Simulation summary

When BaSrAu2AsP [C2221] is calculated with PBEsol (remark: doubtful: it relaxed to a cell whose proportions differ from the given one's by over 8%), the formation energy is -0.8 eV per atom.